4H-silicon carbide, Be_Si-Cl_C complex, at the h site of C and the k site of Si, spin moment 1 μB in charge state 0 and 0 μB in charge state -1 by DFT (r2SCAN) (remark: depends on the cell's size) => generalised configuration coordinate offset ΔQ between the 0 and -1 charge states 1.00 amu^½ Å, maximum ionic displacement between the 0 and -1 charge states 0.14 angstrom
beta-silicon nitride, Al_Si-C_Si complex, M_tot = 1 μ_B at q = -2, M_tot = 0 μ_B at q = -3 by DFT (r2SCAN) (remark: the pair isn't bound at some charges) => generalised configuration coordinate offset ΔQ between the -2 and -3 charge states 2.43 amu^½ Å, maximum ionic displacement between the -2 and -3 charge states 0.42 angstrom
alpha-aluminum oxide, point defect Mo_Al, M_tot = 3 μ_B at q = 0, M_tot = 2 μ_B at q = -1 by HISS => generalised configuration coordinate offset ΔQ between the 0 and -1 charge states 1.21 amu^½ Å, maximum ionic displacement between the 0 and -1 charge states 0.09 angstrom
C in Fd-3m, Rh on C's site, net spin 0 μB at charge +1 and 1 μB at charge 0 by DD-r2SCAN => generalised configuration coordinate offset ΔQ between the +1 and 0 charge states 1.44 amu^½ Å, maximum ionic displacement between the +1 and 0 charge states 0.14 angstrom
monoclinic hafnia in P21/c, No. 14, W_Hf-Va_O complex, O site in a shell of 3 Hf, mean radius 2.08 Å, charge states -2 and -3 with net moments of 2 μB and 1 μB respectively by DD-r2SCAN (remark: the spin is unsure) => generalised configuration coordinate offset ΔQ between the -2 and -3 charge states 2.40 amu^½ Å, maximum ionic displacement between the -2 and -3 charge states 0.09 angstrom
IGZO in P2/m, No. 10, Ga_Zn-Va_In complex, cation-ordered structure, In site coordinated by 6 O, average distance 2.19 Å, total magnetic moment 1 μB for q = -1 and 0 μB for q = -2 by HISS => generalised configuration coordinate offset ΔQ between the -1 and -2 charge states 3.14 amu^½ Å, maximum ionic displacement between the -1 and -2 charge states 0.21 angstrom
oxygen interstitial close to the amorphous HfO2/amorphous SiO2 interface, d = 6.0 Å from interface 1 into a-HfO2, bonding: 2 O (q = +2), 3 Hf (q = -2) by hybrid DFT (HSE06) (remark: one site in one model; a metastable level; includes a wider rearrangement of the stack; the defect moves or rebonds away from this site; not converged with the cell's size; its depth differs with its charge; this method missed its lab check; includes rebonding) => mass-weighted structural difference between the equilibrium geometries in charge states 0 and -1 24.1 amu^½ Å
N substituting for O near the a-HfO2/a-InGa3Zn2O8 interface, z = 0.6 Å into a-InGa3Zn2O8 (z = 0 at interface 1), bonding neighbors: 1 Ga, 1 Hf, 1 Zn by hybrid DFT (HSE06) (remark: one site in one model; the glass itself may hold the carrier; includes a wider rearrangement of the stack; not converged with the cell's size; an unsure charge correction; this method missed its lab check; includes rebonding) => mass-weighted structural difference between the equilibrium geometries in charge states +5 and +3 29.6 amu^½ Å
diamond cubic silicon, F_i-O_i complex, spin state with total moment 1 μB for defect charge 0 and 0 μB for defect charge -1, metastable form of the defect at charge 0 by DFT (r2SCAN) (remark: one charge is never the lowest (negative U)) => generalised configuration coordinate offset ΔQ between the 0 and -1 charge states 1.73 amu^½ Å, maximum ionic displacement between the 0 and -1 charge states 0.18 angstrom
tetragonal SrTiO3 in I4/mcm, Os on Ti's site, net spin 0 μB at charge +4 and 1 μB at charge +3 by HISS (remark: an unsure charge correction; depends on the cell's size; may include a distortion of the host itself) => generalised configuration coordinate offset ΔQ between the +4 and +3 charge states 1.61 amu^½ Å, maximum ionic displacement between the +4 and +3 charge states 0.07 angstrom
anatase (titanium dioxide), point defect Ni_Ti, M_tot = 2 μ_B at q = +2, M_tot = 1 μ_B at q = +1 by DFT (r2SCAN) (remark: the same atoms are lower as another defect; one charge would lose its carrier to a band) => generalised configuration coordinate offset ΔQ between the +2 and +1 charge states 2.11 amu^½ Å, maximum ionic displacement between the +2 and +1 charge states 0.21 angstrom
HfZrO4 in Pc, Ta on Hf's site next to interstitial H, net spin 0 μB at charge 0 and 1 μB at charge -1, in a metastable form at charge -1 by HISS => generalised configuration coordinate offset ΔQ between the 0 and -1 charge states 1.50 amu^½ Å, maximum ionic displacement between the 0 and -1 charge states 0.11 angstrom
Si on Al's site near the interface of amorphous Al2O3 on amorphous SiO2, 4.9 Å into the amorphous Al2O3 from interface 2, at a site bonded to 5 O by hybrid DFT (HSE06) (remark: one site in one model; a metastable level; the glass itself may hold the carrier; involves a charge at which the stack's own anions bond to each other; this method missed its lab check; includes rebonding) => mass-weighted structural difference between the equilibrium geometries in charge states +3 and +2 4.4 amu^½ Å
zinc blende Si0.5Ge0.5, Va_Ge-Va_Ge complex, alloy with ordered site occupancy, spin-only moment 1 μ_B at charge state -1, 0 μ_B at charge state -2 by hybrid DFT (HSE06) (remark: the same atoms are lower as another defect) => generalised configuration coordinate offset ΔQ between the -1 and -2 charge states 3.08 amu^½ Å, maximum ionic displacement between the -1 and -2 charge states 0.31 angstrom
m-zirconium dioxide, point defect Se_O, 3-fold Zr-coordinated O site, mean distance 2.09 Å, total magnetic moment 0 μB for q = +2 and 1 μB for q = +1, metastable configuration for q = +2 by DFT (r2SCAN) (remark: it has rearranged away from the named sites; one charge is never the lowest (negative U)) => generalised configuration coordinate offset ΔQ between the +2 and +1 charge states 5.06 amu^½ Å, maximum ionic displacement between the +2 and +1 charge states 0.42 angstrom
rutile GeO2 in P42/mnm, Cu on Ge's site, net spin 4 μB at charge +1 and 3 μB at charge 0 by DD-r2SCAN => generalised configuration coordinate offset ΔQ between the +1 and 0 charge states 2.32 amu^½ Å, maximum ionic displacement between the +1 and 0 charge states 0.19 angstrom